Simulation summary

| compound | space group | case | theory | remark | result |
|---|---|---|---|---|---|
| amorphous InGaZnO4 (a-InGaZnO4) | - | Ga atom (neighbours O at 1.79, 1.85 and 1.86 Å; H at 1.61 Å; nearest metal Zn at 2.97 Å; 1.61 Å from the defect) at an O vacancy holding one H (charge +1; as H on metal; the missing O was bonded to 2 Ga and 1 Zn; nearest metals Ga at 1.8 Å, Zn at 2.0 Å, Ga at 2.8 Å, In at 2.9 Å and In at 3.4 Å) | r2SCAN ΔSCF | not checked against measurements; a learned potential made the glass; includes a lasting rearrangement of the glass; without the cell's charged background, about 0.2 eV higher per unit of positive charge | core-level Ga 2p binding-energy shift (relative to its element's mean in the defect-free film) -0.10 eV |
| β-gallium oxide | C2/m, #12 | Na_Ga, charge -2, on the Ga site with 6 O at 1.94 to 2.07 Å, atom: Ga with 6 O at 1.87 to 2.13 Å, 3.0 Å from the defect | r2SCAN ΔSCF | such values missed their lab check, which had only other elements | core-level Ga 2p binding-energy shift (relative to the same site in the perfect crystal) -0.96 eV; core-level Ga 2p binding-energy shift (relative to the mean over Ga's sites in the perfect crystal) -1.00 eV; initial-state part of the Ga 2p shift (relative to the same site in the perfect crystal) -0.96 eV; final-state (screening) part of the Ga 2p shift (relative to the same site in the perfect crystal) 0.00 eV |
| a-In-Ga-O (cation ratio In:Ga = 1:1) | - | Ga atom (neighbours O at 1.84, 1.84 and 1.87 Å; H at 1.55 Å; nearest metal Ga at 3.11 Å; 1.55 Å from the defect) at interstitial H (charge -1; as H on metal; nearest metals Ga at 1.5 Å, In at 1.9 Å, In at 3.1 Å, Ga at 3.2 Å and Ga at 3.2 Å) | HSE06 ΔSCF on r2SCAN geometries | not checked against measurements; a learned potential made the glass; usually not the lowest form at this charge; without the cell's charged background, about 0.2 eV higher per unit of positive charge | core-level Ga 2p binding-energy shift (relative to its element's mean in the defect-free film) -0.27 eV |
| amorphous In-Ga-Zn-O (In:Ga:Zn = 1:3:6) | - | Ga atom (with a share of the trapped electrons; neighbours O at 1.97, 1.97 and 1.98 Å; H at 1.88 Å; nearest metal Zn at 2.37 Å; 1.82 Å from the defect) at an O vacancy holding one H (charge -1; as H on metal; the missing O was bonded to 2 Ga and 1 Zn; nearest metals Ga at 1.8 Å, Zn at 2.0 Å, Ga at 2.4 Å, Zn at 2.5 Å and Zn at 3.1 Å) | HSE06 ΔSCF on r2SCAN geometries | not checked against measurements; a learned potential made the glass; it may ionize in a larger cell; metals trap two of the electrons, and in HSE06 such forms are almost never as stable as charge +1; without the cell's charged background, about 0.2 eV higher per unit of positive charge | core-level Ga 2p binding-energy shift (relative to its element's mean in the defect-free film) -0.86 eV |
| wurtzite gallium nitride | P63mc, #186 | Ge_N, charge -1, atom: Ga with 3 N at 1.96 Å and 1 Ge at 2.21 Å, 2.2 Å from the defect | r2SCAN ΔSCF | such values missed their lab check, which had only other elements | core-level Ga 2p binding-energy shift (relative to the perfect crystal) -0.96 eV; initial-state part of the Ga 2p shift (relative to the perfect crystal) -0.64 eV; final-state (screening) part of the Ga 2p shift (relative to the perfect crystal) -0.32 eV |
| amorphous In-Ga-Zn oxide (In:Ga:Zn = 3:1:1) | - | Ga atom (with a share of the trapped electrons; neighbours O at 1.87, 1.91 and 1.92 Å; nearest metal In at 2.66 Å; 1.61 Å from the defect) at an O vacancy (charge 0; the missing O was bonded to 3 In and 1 Ga; nearest metals Ga at 1.6 Å, In at 1.8 Å, In at 2.4 Å, In at 2.7 Å and In at 3.4 Å) | r2SCAN ΔSCF | not checked against measurements; a learned potential made the glass | core-level Ga 2p binding-energy shift (relative to its element's mean in the defect-free film) -0.26 eV |
| amorphous In-Ga-Zn oxide (In:Ga:Zn = 1:2:1) | - | Ga atom (with a share of the trapped electrons; neighbours O at 1.90, 1.90 and 1.91 Å; nearest metal In at 2.68 Å; 1.75 Å from the defect) at an O vacancy holding one H (charge -1; as H on metal; the missing O was bonded to 1 In and 2 Ga; nearest metals In at 1.6 Å, Ga at 1.7 Å, Ga at 2.0 Å, Zn at 3.4 Å and In at 3.8 Å) | LAK ΔSCF on r2SCAN geometries | not checked against measurements; a learned potential made the glass; metals trap two of the electrons, and in HSE06 such forms are almost never as stable as charge +1; without the cell's charged background, about 0.2 eV higher per unit of positive charge | core-level Ga 2p binding-energy shift (relative to its element's mean in the defect-free film) -0.54 eV |
| zinc-blende GaAs | F-43m | F on As's site, charge 0, atom: Ga with 1 F at 2.02 Å and 3 As at 2.41 to 2.49 Å, 2.0 Å from the defect | PBEsol ΔSCF on r2SCAN geometries | such values missed their lab check, which had only other elements; one k-point can split like atoms by about 0.3 eV | core-level Ga 2p binding-energy shift (relative to the perfect crystal) 0.45 eV |
| amorphous In-Ga-Zn-O (In:Ga:Zn = 1:3:2) | - | Ga atom (neighbours O at 1.85, 1.86 and 1.87 Å; H at 1.57 Å; nearest metal Ga at 3.03 Å; 1.57 Å from the defect) at interstitial H (charge -1; as H on metal; nearest metals Ga at 1.6 Å, Ga at 2.4 Å, Zn at 2.4 Å, Ga at 2.8 Å and Zn at 2.9 Å) | r2SCAN ΔSCF | not checked against measurements; a learned potential made the glass; usually not the lowest form at this charge; includes a lasting rearrangement of the glass; without the cell's charged background, about 0.2 eV higher per unit of positive charge | core-level Ga 2p binding-energy shift (relative to its element's mean in the defect-free film) 0.09 eV |